4H-SiC (P63mc) with Zn on 2.78% of the C sites (1.3×10²¹ cm⁻³) (periodic array of neutral dopants, site beside 4 Si (hexagonal), at the undoped r2SCAN lattice, site symmetry 3m, no spin-orbit coupling) was studied in HSE06 on r2SCAN geometries (remark: not checked against measurements; another form is close in energy, and other methods may prefer it), where its computed E − E_VBM of the second-lowest minority-spin impurity band in the gap, band average equals 2.43 eV, its computed E_bottom of the second-lowest minority-spin in-gap impurity band measured from the VBM equals 2.14 eV, its computed top of the second-lowest minority-spin impurity band in the band gap, measured from the valence-band maximum equals 3.29 eV, its occupancy of the second-lowest minority-spin band of impurity states in the forbidden gap equals 0.0 %, its zinc fraction of the 2nd-lowest minority-spin impurity band in the gap equals 29 % and its fraction of the second-lowest minority-spin in-gap impurity band localized on the neighbors of Zn equals 34 %. cubic BN (F-43m) with Cd at 6.25% of the B positions and a dopant density of 5.3 × 10²¹ /cm³ (periodic dopants in charge state q = 0, undoped lattice parameters from r2SCAN, w/o SOC) was studied in DFT-r2SCAN (remark: not checked against measurements; its carriers are neither clearly free nor bound; the valence band edge is ill-defined), where its computed E − E_VBM of the second-lowest minority-spin impurity band in the gap, band average equals 0.62 eV, its computed E_bottom of the second-lowest minority-spin in-gap impurity band measured from the VBM equals 0.46 eV, its computed top of the second-lowest minority-spin impurity band in the band gap, measured from the valence-band maximum equals 0.94 eV, its occupancy of the second-lowest minority-spin band of impurity states in the forbidden gap equals 52 %, its cadmium fraction of the 2nd-lowest minority-spin impurity band in the gap equals 21 % and its fraction of the second-lowest minority-spin in-gap impurity band localized on the neighbors of Cd equals 44 %. Within TASK on r2SCAN geometries, InAlP2 (P-4m2) with 6.25% of the P sites occupied by O (1.4×10²¹ cm⁻³) (ordered alloy supercell, periodic charge-neutral doping, pristine r2SCAN lattice constants, SOC not included) (remark: not checked against measurements) is found to have a computed E − E_VBM of the second-lowest minority-spin impurity band in the gap, band average of 2.79 eV, a computed E_bottom of the second-lowest minority-spin in-gap impurity band measured from the VBM of 2.46 eV, a computed top of the second-lowest minority-spin impurity band in the band gap, measured from the valence-band maximum of 3.01 eV, an occupancy of the second-lowest minority-spin band of impurity states in the forbidden gap of 0.0 %, an oxygen fraction of the 2nd-lowest minority-spin impurity band in the gap of 2 % and a fraction of the second-lowest minority-spin in-gap impurity band localized on the neighbors of O of 44 %. hexagonal GaN (P63mc) with Sn substituting for 6.25% of the N atoms (2.7×10²¹ cm⁻³) (periodic dopants in charge state q = 0, undoped lattice parameters from r2SCAN, w/o SOC) was studied in TASK on r2SCAN geometries (remark: not checked against measurements), where its computed E − E_VBM of the second-lowest minority-spin impurity band in the gap, band average equals 1.90 eV, its computed E_bottom of the second-lowest minority-spin in-gap impurity band measured from the VBM equals 1.53 eV, its computed top of the second-lowest minority-spin impurity band in the band gap, measured from the valence-band maximum equals 3.42 eV, its occupancy of the second-lowest minority-spin band of impurity states in the forbidden gap equals 83 %, its tin fraction of the 2nd-lowest minority-spin impurity band in the gap equals 35 % and its fraction of the second-lowest minority-spin in-gap impurity band localized on the neighbors of Sn equals 25 %. Within LAK on r2SCAN geometries, cubic SiC (3C, F-43m) with 3.12% of the carbon atoms replaced by thallium (1.5×10²¹ cm⁻³) (periodic dopants in charge state q = 0, undoped lattice parameters from r2SCAN, w/o SOC) (remark: not checked against measurements) is found to have a computed E − E_VBM of the second-lowest minority-spin impurity band in the gap, band average of 2.15 eV, a computed E_bottom of the second-lowest minority-spin in-gap impurity band measured from the VBM of 2.02 eV, a computed top of the second-lowest minority-spin impurity band in the band gap, measured from the valence-band maximum of 2.40 eV, an occupancy of the second-lowest minority-spin band of impurity states in the forbidden gap of 50 %, a thallium fraction of the 2nd-lowest minority-spin impurity band in the gap of 31 % and a fraction of the second-lowest minority-spin in-gap impurity band localized on the neighbors of Tl of 26 %.